Calculated properties

| Compound | Symmetry | Case | Functional | Remark | Result |
|---|---|---|---|---|---|
| CdHg2Mg2S4Se | Imm2 | - | r²SCAN | - | DOS near E$_F$ (about ±0.4 eV) 0.193 states/eV per atom |
| MgCu$_2$SiSTe$_3$ | Cm, #8 | I substitutional on Te (site 1 of 2), 1 out of 12 | MGGAC | - | net spin magnetic moment per cell 1.002 μB; largest atomic spin magnetic moment 0.259 μB |
| CrTi$_2$NbN$_4$ | P2/m, #10 | Mo substitutional on Nb, 1 out of 4 | r²SCAN | - | DOS near E$_F$ (about ±0.4 eV) 0.424 states/eV per atom; spin polarization near E$_F$ 3.11 %; net spin magnetic moment per cell 9.327 μB; largest atomic spin magnetic moment 2.337 μB |
| TiNbAl$_3$Pt$_3$ | Pmm2, #25 | - | GGA-PBEsol | - | V/N 15.3 Å³/atom |
| MgB$_2$C$_2$ | Pnnm, #58 | neutral C self-interstitial, relative to the pure elements, supercell of 60 atoms | rMS-RPBEl | doubtful: it includes the strain energy of another functional's geometry | defect formation energy 4.43 eV |
| Sr3Al2Sn4 | C2/m | - | MS1 | - | DOS near E$_F$ (about ±0.4 eV) 0.195 states/eV per atom |
| D022 VPt$_3$ | - | Sn substitutional on vanadium, 1 out of 9 | r²SCAN | doubtful: two programs disagree under PBEsol | net spin magnetic moment per cell 7.623 μB |
| La5ScZn4 | - | (110) film, about 8 Å thick, with Hg for the outermost Zn | vdW-DF-C09 | - | workfunction 2.52 eV |
| ordered Zr$_{0.5}$Ti$_{2.5}$Co$_2$Si$_3$ | Amm2, #38 | - | MACE-MPA-0 (machine-learned potential) | - | K$_0$ 172 GPa |
| Cd$_2$BiAsO$_6$ | Cmc2$_1$, #36 | neutral missing O atom (site 2 of 4), supercell of 40 atoms | r²SCAN | - | calculated largest spacing between adjacent energy levels near the Fermi level 2.446 eV; calculated energy gap between occupied and unoccupied states 2.446 eV |
| CsCl-type nickel monoaluminide | - | Ta substitutional on Ni, 1 out of 16 | GGA-PBEsol | - | substitutional energy 2.84 eV |
| Hf3VAl2C2 | P3m1 | (11-20) surface, 6.3 Å film | PET-OMat-S (machine-learned potential) | - | surface energy per unit area 2.06 J/m2 |
| TiNi$_4$P$_2$(001) slab | P4$_2$/mnm, #136 | d$_{slab}$ = 8.8 Å | r²SCAN | - | mean distance to the closest neighbouring atom 2.248 Å; slab thickness between the outermost nuclei 7.183 Å; shortest interatomic contact 2.177 Å |
| RbKNaReO$_4$ | I$\bar{4}$, #82 | - | revPBE0 | - | V/N 18.9 Å³/atom |
| BaZnIn3 | I4mm | Mg substituting for Zn, 1 in 5 | HSE | - | DOS near E$_F$ (about ±0.4 eV) 0.310 states/eV per atom |
| CsRhSe$_2$ | R3m, #160 | - | GGA-PBEsol | - | calculated smallest valence-to-conduction band gap at the same k-point 1.007 eV |
| Zr$_2$IrCo$_3$ | R$\bar{3}$m, #166 | neutral missing Zr atom, relative to the pure elements, supercell of 24 atoms | MACE-MPA-0 (machine-learned potential) | - | defect formation energy 2.33 eV |
| YAl | - | thin film exposing the (001) face, approximately 11 Å thick, with In on the outermost Al sites | GGA-PBEsol | - | workfunction 3.65 eV |
| Ta$_2$Nb$_4$CN$_5$ | Pmm2, #25 | Hf substitutional on Ta (next to 6 N), 1 out of 8 | GGA-PBEsol | - | substitutional energy -0.23 eV |
| Mg$_3$Sc$_3$Rh$_2$ | P$\bar{6}$2m, #189 | Hf substitutional on Sc, 1 out of 9 | HSE | - | substitutional energy 0.27 eV |
| TaWN | P4/nmm | - | SevenNet-0 (machine-learned potential) | without LO-TO splitting | highest phonon wavenumber at q = 0 (without LO–TO splitting) 489 cm^-1 |
| In$_2$GaN$_3$(10$\bar{1}$0) slab | P$\bar{3}$m1, #164 | d$_{slab}$ = 5.5 Å | GGA-PBEsol | - | workfunction 5.12 eV |
| Co$_2$ZnSi(110) slab | P4/mmm, #123 | d$_{slab}$ = 7.6 Å | r²SCAN | - | workfunction 4.83 eV |
| Cu$_2$Al$_5$ | - | thin film exposing the (101) face, approximately 8 Å thick, with Ni on the outermost Cu sites | GGA-PBEsol | - | DOS near E$_F$ (about ±0.2 eV) 0.399 states/eV per atom |